formula	system	functional	remark	result
C on O's site with added H near the interface of amorphous Al2O3 on amorphous InGaZn4O7	0.3 Å into the amorphous Al2O3 from interface 1	TASK	one site in one model; includes a wider rearrangement of the stack; the same calculation in HSE06 missed its lab check	transition level above valence band of amorphous InGaZn4O7 (+3/+1) 1.30 eV
nitrogen on the oxygen site near the interface of a-HfO₂ on a-InGaZn₄O₇	z = 0.7 Å into a-HfO₂ (z = 0 at interface 2), bonding neighbors: 3 Hf	TASK	one site in one model; the defect moves or rebonds away from this site; includes a wider rearrangement of the stack; not converged with the cell's size; its depth differs with its charge; the same calculation in HSE06 missed its lab check	transition level above valence band of amorphous InGaZn4O7 (+5/+4) 1.22 eV